Calculated properties

compound	space group	case	method	energy given off on taking up O2 [eV per molecule]	mass that the first step takes up as O2 [%]
BaTaO3	Pm-3m	species: O2	r2SCAN	9.13	2.0
Sc3Zr5N8	R-3m	species: O2	r2SCAN	8.42	2.3
Ca5Ni2Sb	I4/mcm	species: O2	r2SCAN	13.29	1.8
MoTc2B	Cmcm	species: O2	r2SCAN	6.78	7.9
monoclinic niobium ditelluride	C2/m	species: O2	vdW-DF-cx	6.87	3.1
ordered Hf0.5Ti0.5B2	P6/mmm	species: O2	r2SCAN	8.53	13.8
TiWB2	Amm2	species: O2	r2SCAN	8.26	2.8
ScHfN2	R-3m	species: O2	r2SCAN	9.18	1.3
Sc5Ge4	Cmce	species: O2	r2SCAN	11.41	1.6
Pd6PbBi	P4/mmm	species: O2	r2SCAN	3.42	0.7
Zr4BN3	Pm-3m	species: O2	r2SCAN	10.94	1.9
LiPd7As2	I4/mmm	species: O2	r2SCAN	7.11	0.9
La2Co	C2/m	species: O2	r2SCAN+rVV10	12.48	4.8
SmPdSn	Pnma	species: O2	r2SCAN	9.89	2.6
ZrMoSi	Pnma	species: O2	r2SCAN	10.00	8.3
cubic perovskite BaNbO3	Pm-3m	species: O2	r2SCAN	7.95	1.4